{"compound": "Mo_1 on clean RuAl(110)", "system": "before reaction with the surface", "method": "RPBE", "remark": "the same calculation in r2SCAN+rVV10 missed its lab check", "adatom binding energy E_b, free-atom reference (positive = bound) [eV]": 4.25}
{"compound": "monoclinic (P21/c) HfO2 with Gd on 6.25% of the cation sites, Ce on 3.12% of the cation sites and compensating vacancies on 1.56% of the O sites", "system": "stress-free, one quasi-random Hf29Gd2CeO63 cell", "method": "r²SCAN+rVV10", "remark": "not checked against measurements", "B_VRH [GPa]": 180, "G_H [GPa]": 96}
{"compound": "isolated neutral F–Br diatomic system", "system": "b = 0 trajectory on the lowest electronic state found, as a function of relative translational energy", "method": "scalar-relativistic CCSD(T)", "remark": "not checked against measurements", "classical turning point at 1000 eV [angstrom]": 0.4297, "classical turning point at 3000 eV [angstrom]": 0.2807}
{"compound": "α-cristobalite SiO2(101) with 4.9 Cl per nm²", "system": "reaction SiMe3(NMe2) → SiMe3* + NMe2* (opening one of the surface's Si-O bonds; SiMe3(NMe2) = (dimethylamino)trimethylsilane), 1.63 nm² cell", "method": "r²SCAN+rVV10", "remark": "not checked against measurements", "energy of the adsorbed products relative to the separated reactants [eV]": 2.05}
{"compound": "bare Ru(0001)", "system": "C atom (bonded to 2 F and C, and to Ru of the surface; C-F 1.35 to 1.48 Å, C-C 1.50 Å, C-surface Ru 2.10 Å) of intact adsorbed hexafluorobutadiene, coverage 0.99 per nm²", "method": "PBEsol ΔSCF on r²SCAN+rVV10 geometries", "remark": "its lab check passed, but had no case like this", "binding energy of the C 1s photoemission line (zero at the Fermi level, calibrated using one measured line) [eV]": 287.25}
{"compound": "amorphous InGaZnO4 of low density (5.24 g/cm³)", "system": "O atom (bonded to 3 In; 3.80 Å from the defect) at interstitial H (charge -1; as a hydroxyl; nearest metals Zn at 2.4 Å, Ga at 2.6 Å, In at 2.6 Å, In at 2.7 Å and Ga at 2.9 Å)", "method": "r2SCAN", "remark": "not checked against measurements; a learned potential made the glass; metals trap two of the electrons, and in HSE06 such forms are almost never as stable as charge +1; without the cell's charged background, about 0.2 eV higher per unit of positive charge; with the core hole its sign may differ", "initial-state O 1s core-level binding energy shift relative to the O average in the defect-free film [eV]": -0.65, "initial-state oxygen 1s core-electron binding energy minus that of the same atom without the defect [eV]": -0.08}
{"compound": "Ge(100)-p(2×2) (bare surface, buckled dimers)", "system": "reaction SiCl4 → SiCl3* + Cl*, 1.28 nm² surface unit cell, gas-phase pressure of 10 Pa", "method": "transition-state theory on rev-vdW-DF2//r²SCAN+rVV10", "remark": "this method missed its lab check on sticking probabilities; a lower path may exist; with estimated vibrations", "Arrhenius activation energy of the surface reaction starting from the adsorbed state at 250 °C [eV]": 0.49, "log10[k(250 °C)/s⁻¹] for the adsorbed precursor state reacting": 8.3, "decadic logarithm of the reverse reaction rate constant, k in s⁻¹, at 250 °C": -1.7, "base-10 logarithm of the per-site forward rate in s⁻¹ at 250 °C, assuming no reverse reaction": -0.3}
{"compound": "clean Co(0001)", "system": "reaction [C6H17N2Si]* + Hf(NMe2)4 → NMe2* + [C6H17N2Si]Hf(NMe2)3* (Hf(NMe2)4 = tetrakis(dimethylamido)hafnium) at a full inhibitor layer of bis(dimethylamino)dimethylsilane (bound by SiMe2(NMe2)2 → SiC6H17N2* + ½ H2; 0.7 per nm²), 1.47 nm² surface unit cell, gas-phase pressure of 10 Pa", "method": "transition-state theory on optB88-vdW//r²SCAN+rVV10", "remark": "not checked against measurements; from a constrained structure, not a true saddle; with estimated vibrations", "log10[k(250 °C)/s⁻¹] for the adsorbed precursor state reacting": -13.5}
{"compound": "the reaction (CH3)3CN* → CH3C(CH2)(CH3)N* + H* on Si-terminated Mo3Si(110)", "method": "optB88-vdW//rev-vdW-DF2", "remark": "the same calculation in rev-vdW-DF2 missed its lab check", "activation energy (E_a) relative to the adsorbed reactant state [eV]": 1.42}
{"compound": "clean Ir(111)", "system": "Ge atom (in Cl3Ge; bonded to 3 Cl, and to Ir of the surface) of reacted GeCl4 (split into Cl3Ge (on Ir) and Cl (on Ir)), adsorption density 0.98 nm⁻²", "method": "RPBE ΔSCF on r²SCAN+rVV10 geometries", "remark": "its lab check passed, but had no case like this; a 3p hole stands in for the 3d one; other products may be lower", "binding energy of the Ge 3d5/2 photoemission line (zero at the Fermi level, calibrated using one measured line) [eV]": 30.49}
{"compound": "zinc blende AlN with Zn on 8.33% of the cation sites and Ta on 4.17% of the cation sites", "system": "stress-free, one quasi-random Al42Zn4Ta2N48 cell", "method": "r²SCAN+rVV10", "volume/cation [Å³]": 21.36}
{"compound": "gas-phase ion-pair formation e⁻ + MoCp2(OH) → MoCp2⁺ + OH⁻ + e⁻", "method": "B2GP-PLYP-D3(BJ)//ωB97X-D3(BJ)", "remark": "not checked against measurements", "thermodynamic threshold energy at 0 K [eV]": 7.39}